Computed values

We ran HSE06 (partly with r2SCAN force constants) + T-matrix and Boltzmann transport on bismuth substituting for magnesium in magnesium oxide (space group Fm3̄m) (1E20 defects/cc, defect charge +3, free-carrier scattering off) (remark: the same calculation in r2SCAN missed its lab check on dopants that give free carriers; the defect's scattering is probably a little low) and found that its kL (T = 200 K) is 42.6 W/m-K, its kL (T = 400 K) is 26.3 W/m-K and its kL (T = 600 K) is 18.4 W/m-K. We ran HSE06 (partly with r2SCAN force constants) + T-matrix and Boltzmann transport on B on Se's site in zinc-blende ZnSe (space group F-43m) (charge -1, 2 unpaired electrons, no free-carrier scattering, 1e20 defects/cm³) (remark: the same calculation in r2SCAN missed its lab check on dopants that give free carriers; the defect's scattering is probably a little low; leaves out scattering by the defect's spin or reorientation; from a small supercell, whose images affect the defect strongly) and found that its kL (T = 200 K) is 19.6 W/m-K, its kL (T = 400 K) is 10.2 W/m-K and its kL (T = 600 K) is 6.63 W/m-K. We ran PBEsol (partly with r2SCAN force constants) + T-matrix and Boltzmann transport on phosphorus substituting for aluminum in aluminum antimonide (space group F4̄3m) (charge state +1, 1 unpaired electron, free-carrier scattering neglected, defect concentration 1 × 10²⁰ cm⁻³) (remark: the same calculation in r2SCAN missed its lab check on dopants that give free carriers; the defect's scattering is probably a little low; leaves out scattering by the defect's spin or reorientation; from a small supercell, whose images affect the defect strongly) and found that its kL (T = 200 K) is 30.8 W/m-K, its kL (T = 400 K) is 17.4 W/m-K and its kL (T = 600 K) is 12.0 W/m-K.